Calculated properties

Within vdW-DF2, thallium vanadium sulfide in I-43m, #217 is found to have a calculated band-gap energy of 1.84 eV. In experiments on Tl3VS4 (I-43m), the band gap is 1.8 eV. Al2 Cu1 Mo1 in P4/mmm, #123 was studied in optB88-vdW, where its calculated band-gap energy equals 0.00 eV. Within PBEsol+D3(BJ), rubidium zinc chloride in I4/mmm, #139 is found to have a calculated band-gap energy of 3.24 eV. Within ωB97X, LaLuO3 in Pnma (-1% biaxial strain in the (001) plane) is found to have a calculated band-gap energy of 11.42 eV. In experiments on unstrained LaLuO3 (perovskite, Pnma), the optical gap is 5.6 eV.